Computed values

Task: estimate the the learned potential PET-OMATPES, at its own relaxed structure and not DFT's result for InNiGe (P2₁/m).
Answer: volume after relaxation with a machine learning potential 18.04 A^3/atom, MLIP formation energy (MLIP-relaxed structures) -0.140 eV atom⁻¹ and MLIP energy above competing phases (MLIP-relaxed structures) 34 meV/atom

Q: What does r2SCAN give for Y₂Sr₃Sb₄ (P2₁/m)?
A: The D_calc is 4.92 g/cm3, the ΔE vs. competing phases is 69 meV/atom, the crystal binding energy relative to isolated atoms is 3.90 eV atom⁻¹ and the density of states at the Fermi level is 0.09 per eV per atom.

Q: What does HSE06 give for Tc₄MoLa₅LiKO₁₈ (Pc)?
A: The calculated band gap E_g is 1.8 eV.

Q: What does HSE06 give for GaZn₂CuTe₄ (I-42m)?
A: The calculated E_g (direct) is 1.77 eV and the calculated E_g^SOC is 1.51 eV.